Computed values

When ZrCo6Ge6 in P6/mmm (crystal structure from r2SCAN) is calculated with hybrid DFT (HSE06), the average Fermi velocity is 5.23 ×10⁵ m/s.
We ran TASK on r2SCAN geometries on InGaZnO4:Sb (R3m, 25% substitution on the In site, [Sb] = 3.1×10²¹ cm⁻³) (host crystal with unmixed Ga and Zn layers at its undoped r2SCAN lattice constants, regularly spaced neutral dopants, without spin-orbit effects) (remark: not checked against measurements) and found that its calculated E_C − E_V of the undoped host is 2.669 eV and its calculated energy gap between the highest occupied and lowest unoccupied bands of the doped cell on the k-point mesh is 1.592 eV.
We ran LAK + Boltzmann transport with a constant mean free path on filled β-Mn-type Mo3Pd2N (crystal structure from r2SCAN) (remark: not checked against measurements) and found that its orbital MR (B ⊥ I, Bλ = 100 T nm, three-axis average) is 3.8 %, its orbital MR (B ⊥ I, Bλ = 1000 T nm, three-axis average) is 95 %, its longitudinal orbital magnetoresistance Δρ/ρ at Bℓ = 100 T nm, averaged over three axes is 2.2 % and its longitudinal orbital magnetoresistance Δρ/ρ at Bℓ = 1000 T nm, averaged over three axes is 28 %.
When the initial uptake of TiCl4 with no inhibitor on bare TiN(100) versus methylated amorphous SiO2 (a model of SiOCH), with 2.8 Si-CH3 and 1.4 OH per nm² (precursor supplied at 10 Pa) is calculated with transition-state theory on r2SCAN+rVV10 (no better than guessing on published processes) (remark: this method missed its lab check on sticking probabilities; first steps on ideal surfaces, not a film's selectivity; one patch of a glass that a learned potential made; the slab may have a lower form; this approach missed its lab check on selectivity; uptake on TiN(100) may be too high), the log10 of the uptake rate on TiN(100) over that on SiOCH at 150 °C is 3.8, the log10 of the uptake rate on TiN(100) over that on SiOCH at 250 °C is 3.9 and the log10 of the uptake rate on TiN(100) over that on SiOCH at 350 °C is 3.9.
When B at the coincidence interface of Ru(0001) with Al-terminated α-Al2O3(0001) (most stable site, one solute atom per 0.76 nm², matched at 3:1 surface cells, rotated by 30°, Al2O3 strained by -1.6% and -1.6%) is calculated with DFT (r2SCAN) (remark: an idealized interface, with no sites tried inside the Al2O3; a lower structure may exist), the d_min(B-Ru) at the B solute is 2.10 Å, the d_min(B-Al) at the B solute is 2.57 Å, the Q_Bader(B solute) is -0.27 e and the Voronoi volume of the B solute is 12.4 Å^3.
When the reaction MoOCl4* → MoOCl3* + Cl* on Mo(110) is calculated with optB88-vdW//rev-vdW-DF2 (remark: the same calculation in rev-vdW-DF2 missed its lab check; the saddle has no imaginary mode on a rigid slab; it probably has a faster way to split; the saddle is mainly another motion than the bond's breaking), the activation barrier relative to the adsorbed reactant is 0.00 eV and the TS energy vs. gas-phase reactant is -5.98 eV.
We ran r2SCAN with HSE06 band edges on the point defect Ga_Al in cubic AlP (at the chemical-potential limit giving the lowest formation energy, Δμ(Ga) = -1.05 eV, Δμ(Al) = -1.49 eV (elemental references)) (remark: not checked against measurements) and found that its formation energy in the 0 charge state with the Fermi level at the valence band maximum is 0.02 eV and its defect formation energy with E_F halfway between the VBM and CBM is 0.02 eV.
When the gas-phase ion-pair formation e⁻ + AlMeI2 → AlI2⁻ + CH3⁺ + e⁻ is calculated with r2SCAN-D4//ωB97X-D3(BJ) (remark: not checked against measurements), the thermochemical threshold at 0 K is 10.87 eV.
We ran B2GP-PLYP-D3(BJ)//ωB97X-D3(BJ) on LaI(OH)⁺ formation from gas-phase LaI2(OH) (e⁻ + LaI2(OH) → LaI(OH)⁺ + I + 2e⁻) (remark: not checked against measurements) and found that its thermochemical threshold at 0 K is 9.43 eV.
When a fully strained (unrelaxed in-plane) epitaxial Ta layer on Al(111) is calculated with r2SCAN+rVV10, the smaller principal misfit strain relative to its own bcc (110) plane (tensile positive) is -14.4 %, the maximum in-plane principal strain of the pseudomorphic layer relative to its own bcc (110) (positive if stretched) is 4.9 % and the biaxial misfit strain relative to fcc (111) at equal atomic volume (tensile positive) is -3.9 %.
We ran DFT (r2SCAN) on an In atom (bonded to 6 O; 2.16 Å from the defect) at an O vacancy (charge +2; the missing O was bonded to 2 In and 1 Ga; nearest metals In at 2.1 Å, In at 2.2 Å, Ga at 2.2 Å, In at 3.2 Å and In at 3.9 Å) in amorphous In-Ga-Zn oxide (In:Ga:Zn = 4:1:1) (remark: such values missed their lab check, which had only other elements; a learned potential made the glass) and found that its ¹¹⁵In NMR quadrupolar coupling parameter C_Q is 203 MHz and its EFG asymmetry parameter η is 0.68.
When the 6-cation-layer CeO2(100) slab (fluorite, Fm-3m) in vacuum (with 1 adsorbed NH3 per face in a 29 Å² surface unit cell) is calculated with r2SCAN+rVV10 (remark: not checked against measurements; sensitive to the arrangement of H; the k-mesh can miss a band edge), the ionisation potential averaged over the two faces is 5.75 eV, the average electron affinity (EA) of the top and bottom surfaces is 4.16 eV and the calculated band-gap energy (counting any surface states) is 1.59 eV.
We ran PBE0-D3(BJ)/SMD//B3LYP-D4 with no outer waters on the aqueous conversion of [Zn(NH2OH)(OH)(H2O)4]⁺ (octahedral, singlet, ligand bound by 1 amine N, protonated at O on N) to [Zn(NH2OH)(OH)(H2O)2]⁺ (tetrahedral, singlet, ligand bound by 1 amine N, protonated at O on N) (balanced by liquid water; ligand, in any protonation state: hydroxylamine) (remark: not checked against measurements) and found that its standard Gibbs free energy change at 25 °C is 1.2 kJ/mol.
When the etch step (*NH)(*O)2SiF + HF(g) + HF(g) → (*NH)(*O)SiF2 + *OH + HF(g) (HF breaking the Si-O back bond, with a second HF as the proton's relay; NH in place of one of the site's O neighbours) on hydroxylated α-cristobalite SiO2(101) (4.9 OH/nm², single silanols) (computational cell spanning 1.63 nm² in the surface plane) is calculated with r2SCAN+rVV10 (remark: this method missed its lab check on barriers; a higher saddle may lie on the way), the forward barrier from the adsorbed state is 1.39 eV, the transition state energy E_TS referenced to the free reactants is 0.12 eV and the reverse barrier from the adsorbed products is 0.54 eV.
We ran HSE06-D3//r2SCAN+rVV10 on ZnEt2 adsorbed on fluorinated rutile TiO2(110), with 5.2 terminal F and 5.2 bridging F per nm² (coverage 0.87 per nm², intact) (remark: not checked against measurements; its spin isn't that in which it was relaxed; the gap nearly closes, so it's sensitive to the cell and method; depends on the slab's thickness; the surface is metastable, as it has a lower form; at best metastable, as a reacted form is lower in r2SCAN+rVV10) and found that its E_ads (negative for stable adsorption) is -1.03 eV.
When a Ga atom (bonded to 4 O at 1.82 to 1.88 Å) (the lower in coupling of 2 such) in amorphous indium gallium zinc oxide with an atomic ratio of In:Ga:Zn = 2:2:1 (defect-free quenched configuration #8) is calculated with LAK on r2SCAN geometries (remark: such values missed their lab check; a learned potential made the glass), the ⁷¹Ga quadrupolar coupling constant C_Q is 14.2 MHz.
We ran optB88-vdW//rev-vdW-DF2 on CO* → C* + O* on the Si-terminated (111) surface of CoSi2 (remark: the same calculation in rev-vdW-DF2 missed its lab check; the surface itself rearranges; a much lower path may exist) and found that its activation barrier relative to the adsorbed reactant is 2.08 eV and its TS energy vs. gas-phase reactant is 0.63 eV.
When H segregant at the Ti-terminated Ir(111)/TiN(111) coincidence interface (1.02 nm² of interface per solute atom, surface cell ratio 16:13, relative rotation 13.9°, residual TiN strain 0.8% / 0.8%) is calculated with DFT (r2SCAN) (remark: not checked against measurements; an idealized interface, with no sites tried inside the TiN; the conductor would break within itself first), the ΔE_FS of an interstitial solute, bulk Ir site to Ir fracture surface (negative if bound) is -1.63 eV.
We ran DFT (r2SCAN) on chlorine substituting for scandium at the Σ3 (112)[1-10] symmetric tilt grain boundary in L1_2 Al3Sc (solute on the Sc site 1.8 Å away from the interface plane, boundary area of 1.64 nm² per solute atom) (remark: not checked against measurements; the solute relaxes over 1 Å off that site) and found that its E_seg vs. substitutional solute in bulk Al3Sc (E_seg < 0: segregation favored) is -0.54 eV.
We ran scalar-relativistic Hartree-Fock on an isolated pair of neutral S and Zr atoms (lowest electronic state found, relative to the separate atoms) (remark: not checked against measurements) and found that its pair interaction energy at an interatomic distance of 0.5 Å is 1219.0 eV, its pair interaction energy at an interatomic distance of 0.6 Å is 696.8 eV, its pair interaction energy at an interatomic distance of 0.7 Å is 434.6 eV, its pair interaction energy at an interatomic distance of 0.8 Å is 284.0 eV, its pair interaction energy at an interatomic distance of 0.9 Å is 187.0 eV and its pair interaction energy at an interatomic distance of 1 Å is 121.3 eV.
When an As dangling bond with two Ga and one Al back bonds near the interface between Al2O3 and As-terminated GaAs(001) (within GaAs at 1.0 Å from interface 2, formed by Al2O3 and the lower GaAs(001) surface terminated by arsenic) is calculated with HISS (remark: one site in one model; shallow levels aren't counted), the stable charge state q at E_F = E_V (GaAs) is 1 e and the favored charge state under n-type-limit conditions, E_F = E_C of GaAs is -1 e.
We ran r2SCAN on r2SCAN+rVV10 geometries on a Mg atom (in C5H5Mg; bonded to 5 C, and to Si of the surface) of the adsorbed product of the step Si-H* + MgCp2 → Si-Mg(C5H5)* + CpH on Si(100)-(2×1), with one H on each dimer atom (coverage 0.85 per nm²) (remark: the product may have lower forms) and found that its net Bader charge of the magnesium atom in the ground state is 1.51 e, its final-state Bader charge of Mg, including the core-hole charge is 1.39 e and its gain in QTAIM electron population of the adsorbate due to the core hole (exaggerates the charge transfer) is 0.79.
We ran r2SCAN+rVV10 on a vacancy of W in free-standing monolayer WSe2 (2H) under 2% biaxial compression and found that its q at E_F = E_VBM + E_g/2 is 0.00 e.
When an O atom (bonded to 1 Ga and 2 Zn; 2.59 Å from the defect) at interstitial H (charge -1; as H on metal; nearest metals Ga at 1.6 Å, Ga at 2.4 Å, In at 2.4 Å, Zn at 2.5 Å and Zn at 3.2 Å) in amorphous indium gallium zinc oxide with an atomic ratio of In:Ga:Zn = 1:1:2 is calculated with DFT (r2SCAN) (remark: such values missed their lab check; a learned potential made the glass; usually not the lowest form at this charge), the ¹⁷O C_Q is 3.71 MHz and the EFG asymmetry parameter η is 0.66.